Formula  Space group  Method  Lowest optical phonon at the zone centre (negative if imaginary) [cm⁻¹]
BiLa$_{3}$As$_{2}$  Immm  DFT-HSE06  65.45